According to r2SCAN+rVV10, a 3-layer stack of WS2 in AbA BcB AbA stacking (sites lettered from the bottom, anions in capitals, doped by two symmetric gates, carriers at 300 K, atoms held fixed) (remark: not checked against measurements) has a carrier fraction in layer 1 (counted from the bottom) at 3×10¹³ cm⁻² hole doping of 0.24, a carrier fraction in layer 2 (counted from the bottom) at 3×10¹³ cm⁻² hole doping of 0.52, a carrier fraction in layer 3 (counted from the bottom) at 3×10¹³ cm⁻² hole doping of 0.24, a carrier fraction in layer 1 (counted from the bottom) at 1×10¹³ cm⁻² hole doping of 0.21, a carrier fraction in layer 2 (counted from the bottom) at 1×10¹³ cm⁻² hole doping of 0.57 and a carrier fraction in layer 3 (counted from the bottom) at 1×10¹³ cm⁻² hole doping of 0.21.

At the detailed balance with unit sticking on r2SCAN+rVV10//rev-vdW-DF2 level, Ti(CH3)2Cp2 adsorbed on Si-terminated C49-TiSi2(021) (axes a < c < b) (remark: the same calculation in rev-vdW-DF2 missed its lab check on binding energies) shows a log10 k_des (s⁻¹) at 200 °C of 3.9, a log10 k_des (s⁻¹) at 300 °C of 6.3 and a log10 k_des (s⁻¹) at 400 °C of 8.0.

According to HSE06 ΔSCF on r2SCAN geometries, an oxygen–nitrogen defect pair (OAs–NAs) in zincblende GaAs (space group F4̄3m) (charge +1, atom: Ga with 1 N at 1.97 Å and 2 As at 2.45 Å, 2.0 Å from the defect) (remark: such values missed their lab check, which had only other elements; one k-point can split like atoms by about 0.3 eV) has a Ga 2p BE shift vs. pristine crystal of 1.17 eV.

At the LC-ωPBE-D3(BJ)/SMD//B3LYP-D4 level, the aqueous cleavage of the Ge-S bond of Ge(OH)3-SGeH3 (a cluster model of sulfur-passivated germanium) by H2O2 (keeping its O-O bond) (associative pathway, 3 additional explicit waters, etchant concentration 1 mol/L) (remark: this method missed its lab check; the change with temperature is unreliable) shows a log10(k_Eyring/s⁻¹) per bond at 80 °C with 1 mol/L etchant of -4.4.

According to r2SCAN+rVV10, one indium atom on an unsupported 1T-phase TiS₂ monolayer with one sulfur vacancy on the upper side (binding site reached from above the sheet) has a net atomic charge of In from Bader analysis of 0.70 e, a Hirshfeld magnetic moment of In of 0.04 μ_B, a total magnetic moment of 3 μ_B and a minimum In–S distance of 2.82 Å.

According to ωB97M-V/SMD//B3LYP-D4, the aqueous-phase reaction of HF₂⁻ with GeH(GeH₃)₂-GeH₃ (Ge cluster model) that breaks the Ge-Ge bond (3 additional explicit waters, etchant concentration 1 mol/L, direct mechanism with no adduct formation, alternative to the lowest-energy path located) (remark: this method missed its lab check; rough, as a constrained structure stands in for a saddle; ωB97M-V's barriers for Ge and SiGe are far above those from measured etch rates) has a Gibbs energy of activation at 25 °C taken as the largest increase from the reactants or any preceding minimum of 166.3 kJ/mol.

According to RPBE//rev-vdW-DF2, CH₃CHCH₃ on Si-terminated tetragonal WSi₂(112) (remark: the same calculation in rev-vdW-DF2 missed its lab check) has a formation energy (reference species: CH₄(g), H₂(g)) of 1.62 eV.

At the r2SCAN meta-GGA level, an oxygen interstitial (Oᵢ) in fcc Rh (at the energy minimum of the migration path) (remark: the same calculation in PBEsol missed its lab check) shows a one third of the trace of the isotropic elastic dipole tensor, Tr(P)/3 (positive if the defect expands the lattice) of 20.9 eV.

At the DD-RSH-CAM level, a fluorine interstitial (Fᵢ) in B20 RuSi shows a F–Si nearest-neighbour bond length for charge +1 of 1.68 Å and a F–Si nearest-neighbour bond length for charge 0 of 1.68 Å.

At the binary-encounter-Bethe (BEB) theory on Hartree-Fock orbitals with an ωB97M-V threshold level, gaseous GaBr3(SMe2) (name: tribromo(dimethyl sulfide)gallium) (remark: not checked against measurements) shows an electron-impact ionisation rate coefficient for Maxwellian electrons at kT = 2 eV of 6e-16 m³/s, an electron-impact ionisation rate coefficient for Maxwellian electrons at kT = 3 eV of 5.2e-15 m³/s, an electron-impact ionisation rate coefficient for Maxwellian electrons at kT = 5 eV of 3.4e-14 m³/s and an electron-impact ionisation rate coefficient for Maxwellian electrons at kT = 10 eV of 1.7e-13 m³/s.

According to scalar-relativistic r2SCAN, an isolated system of one neutral zirconium atom and one neutral mercury atom (different orbitals for different spins, lowest state found) has a total spin squared ⟨S²⟩ at an interatomic distance of 2.4 Å of 6.01, a total spin squared ⟨S²⟩ at an interatomic distance of 2.6 Å of 6.01 and a total spin squared ⟨S²⟩ at an interatomic distance of 2.8 Å of 6.01.

According to r2SCAN+rVV10, the reaction Cl* + H* → HCl(g) (recombinative desorption) with one atom from each of two neighbouring top atoms that aren't dimerised (GeH-Cl and GeH-H) on Si(001)-(2×1) with all other surface sites capped by H (surface cell area 2.36 nm²) (remark: the surface rearranged as it relaxed) has a d(Cl–H) at the TS (bond formed) of 1.97 Å, a transition-state interatomic distance of the Ge–H bond broken in the reaction of 1.78 Å, a transition-state interatomic distance of the Ge–Cl bond broken in the reaction of 3.23 Å and a lower bound on the imaginary frequency of the transition state of 605 cm^-1.

According to r2SCAN meta-GGA, the 36 In atoms in non-crystalline In-Ga oxide of metal composition In:Ga = 1:1 (pristine, quenched model 4) (remark: not checked against measurements; a learned potential made the glass) has a site-to-site standard deviation of the initial-state indium 1s core-level shift of 0.30 eV, a minimum initial-state In 1s binding energy shift relative to the mean of -0.50 eV and a maximum ΔEB(In 1s) (initial-state, relative to the atoms' mean) of 0.56 eV.

At the transition-state theory on rev-vdW-DF2//r2SCAN+rVV10 level, butanethiol adsorbed on amorphous WO₃ slab with a surface OH density of 4.1 per nm², modeling the native oxide on tungsten (at a gas pressure of 10 Pa, in a 1.46 nm² simulation cell) (remark: not checked against measurements; one patch of a glass that a learned potential made) shows a log10 θeq of the intact molecule at 250 °C, neglecting reactions of -6.0.

At the BEEF-vdW on rev-vdW-DF2 geometries level, an ordered monolayer of the carboxylic acid C13H23F3O2 (R-COOH → RCOO* + H*, R = 12,12,12-trifluorododecyl, H* on a surface anion) on (1̄11) face of bare monoclinic HfO₂ (remark: not checked against measurements; a small difference, which magnifies errors) shows a reaction energy per additional molecule as coverage goes from 2.29 to 4.58 nm⁻² (negative if favourable) of -1.1 eV.

According to r2SCAN meta-GGA, a random wurtzite Ga0.833Al0.167N alloy has a ⟨q_Bader(Ga)⟩ of 1.67 e, a ⟨q_Bader(Al)⟩ of 2.50 e and a ⟨q_Bader(N)⟩ of -1.81 e.